silanol-terminated SiO2 (α-cristobalite, (101) face) with 4.9 single ≡Si–OH sites per nm², surface O atom (bonded to H and Si, and to In of the adsorbate; donating an H bond to O; level with the adsorbate-free surface's top heavy atom) beside intact adsorbed InEt3, coverage 0.61 × 10¹⁴ cm⁻² by r²SCAN+rVV10 → d_O-H 0.97 Å, d_O-Si 1.64 Å, O–In bond length to the adsorbate 2.40 Å, donated H-bond length (H···O) 2.17 Å
clean (-111)-oriented monoclinic ZrO2 surface, O atom (bonded to H and C, and to Zr of the surface) of intact adsorbed acetic acid, coverage 0.75 × 10¹⁴ cm⁻² by r²SCAN+rVV10 (remark: at best metastable, as a reacted form is lower) → d_O-H 0.97 Å, d_O-C 1.49 Å, adsorbate–substrate bond distance d(O–Zr) 2.28 Å, vertical position with respect to the top non-H surface atom prior to adsorption 1.2 Å
hydroxylated α-Al2O3(0001) surface with 15.3 bridging OH groups per nm², surface O atom (bonded to H and Al, and to Mo of the adsorbate; donating an H bond to O; 0.5 Å above the adsorbate-free surface's top heavy atom) beside intact adsorbed MoF6, coverage 0.73 × 10¹⁴ cm⁻² by r²SCAN+rVV10 (remark: a bond of the surface opens) → d_O-H 1.05 Å, d_O-Al 2.03 Å, O–Mo bond length to the adsorbate 1.95 Å, donated H-bond length (H···O) 1.53 Å